Computed values

When tetragonal CrIr4CuGa2 [P4/mmm] is calculated with DFT-r2SCAN, the elastic constant (C11) is 424 GPa, the elastic constant (C12) is 129 GPa, the elastic constant (C13) is 214 GPa, the elastic constant (C33) is 335 GPa, the elastic constant (C44) is 147 GPa and the elastic constant (C66) is 64.9 GPa.